An isolated Al solute atom in Ti$_7$Ga$_2$O$_6$ (No. 12) was studied in r²SCAN (remark: it replaces Ga; with a chemical potential of -0.45 eV for the replaced atom), where its E$_{sol}$ relative to the pure solute element equals -0.20 eV.

An isolated Si solute atom in Bi$_2$In$_2$Y$_5$ (No. 64) was studied in r2SCAN+rVV10 (remark: it replaces In; with a chemical potential of -1.31 eV for the replaced atom), where its E$_{sol}$ relative to the pure solute element equals -1.58 eV.

Within r²SCAN, an isolated P solute atom in CuNb$_4$Si (No. 124) (remark: it replaces Cu; with a chemical potential of -0.03 eV for the replaced atom) is found to have an E$_{sol}$ relative to the pure solute element of -3.50 eV.

An isolated Ga solute atom in alpha-diplatinum silicide was studied in r²SCAN (remark: it replaces Si; with a chemical potential of -1.88 eV for the replaced atom), where its E$_{sol}$ relative to the pure solute element equals -1.50 eV.

A dilute In solute in NbN (Fm-3m) was studied in r²SCAN (remark: it replaces Nb; with a chemical potential of -0.69 eV for the replaced atom), where its E$_{sol}$ relative to the pure solute element equals 2.09 eV.

Within r²SCAN, a dilute Hf solute in YSi2 (P6/mmm) (remark: it replaces Y; with a chemical potential of -1.93 eV for the replaced atom) is found to have an E$_{sol}$ relative to the pure solute element of -0.40 eV.

An isolated Si solute atom in tetragonal molybdenum monoboride was studied in r²SCAN (remark: it replaces B; with a chemical potential of -1.05 eV for the replaced atom), where its E$_{sol}$ relative to the pure solute element equals 0.80 eV.

Within r²SCAN, a dilute Mn solute in Ru9Zn7Sb8 (Fm-3m) (remark: it replaces Zn; with a chemical potential of -0.28 eV for the replaced atom) is found to have an E$_{sol}$ relative to the pure solute element of -0.56 eV.

An isolated Al solute atom in Zn$_2$Ca (No. 194) was studied in r²SCAN (remark: it replaces Zn; with a chemical potential of -0.34 eV for the replaced atom), where its E$_{sol}$ relative to the pure solute element equals -0.54 eV.

A dilute Pt solute in Cu (Fm-3m) was studied in r²SCAN (remark: it replaces Cu), where its E$_{sol}$ relative to the pure solute element equals -0.61 eV, its E$_{sol}$ at the solubility limit equals 0.09 eV, its volume change of the host lattice equals 4.8 Å³ per solute atom and its binding energy E$_b$ of the most strongly bound adjacent solute–vacancy pair equals 0.01 eV.

Within r²SCAN, an isolated Cu solute atom in NbGe$_2$ (niobium digermanide) (No. 180) (remark: it replaces Ge; with a chemical potential of -0.07 eV for the replaced atom) is found to have an E$_{sol}$ relative to the pure solute element of 0.40 eV.

An isolated Pt solute atom in ordered Hf$_{0.25}$Ti$_{0.75}$N (No. 221) was studied in r²SCAN (remark: it replaces N; with a chemical potential of -2.92 eV for the replaced atom), where its E$_{sol}$ relative to the pure solute element equals 1.85 eV.

Within r²SCAN, an isolated Au solute atom in Ta$_2$Si (ditantalum silicide) (No. 140) (remark: it replaces Si; with a chemical potential of -1.64 eV for the replaced atom) is found to have an E$_{sol}$ relative to the pure solute element of 0.54 eV.

An isolated As solute atom in Ru$_3$W (No. 187) was studied in r²SCAN (remark: it replaces W; with a chemical potential of 0.0 eV for the replaced atom), where its E$_{sol}$ relative to the pure solute element equals 0.02 eV.

Within r²SCAN, an isolated Al solute atom in B1 zirconium carbide (remark: it replaces Zr; with a chemical potential of -2.01 eV for the replaced atom) is found to have an E$_{sol}$ relative to the pure solute element of 2.19 eV.

An isolated Si solute atom in rock-salt niobium carbide was studied in r²SCAN (remark: it replaces Nb; with a chemical potential of -1.29 eV for the replaced atom), where its E$_{sol}$ relative to the pure solute element equals 2.11 eV.